DFT results

According to DFT (PBEsol), wurtzite GaN with Sc on 41.7% of the cation sites, with the dopants filling adjacent basal planes in turn (stress-free, Ga28Sc20N48 cell, single domain) (remark: not checked against measurements) has an elastic constant C11 of 267 GPa, an elastic constant C12 of 119 GPa, an elastic constant C13 of 115 GPa, an elastic constant C33 of 251 GPa and an elastic constant C44 of 57 GPa.

According to r2SCAN meta-GGA, wurtzite AlN with Si on 6.25% of the cation sites and compensating vacancies on 2.08% of the cation sites ((0001) film at +1% biaxial strain, one quasi-random Al44Si3N48 cell, single domain) (remark: not checked against measurements) has an elastic constant C11 of 377 GPa, an elastic constant C12 of 118 GPa, an elastic constant C13 of 100 GPa, an elastic constant C33 of 346 GPa and an elastic constant C44 of 123 GPa.